{"compound": "LaLuS3", "space_group": "C2/m", "method": "MACE-MPA-0 (machine-learned potential)", "ΔEf [eV per atom]": -2.0}